DFT results

TiBr(ad) → Ti(ad) + Br(ad) on the Al-terminated Al3Ti(110) slab pre-dosed with 5.7 Al(CH3) per nm², periodic surface cell of 1.4 square nanometres / rev-vdW-DF2 (remark: the layer has a lower arrangement that the search missed; the barrier may be too high, as the path starts above the reactants' lowest state; the saddle has no imaginary mode on a rigid slab; counts from the reactant's rearranged layer; the top may be too high, as its layer is in a higher form than the reactant's; the search may have missed a lower arrangement of the layer) / d(Ti–Br) at the transition state for the bond being cleaved: 3.40 Å / zero-point energy correction to the forward activation energy: -0.01 eV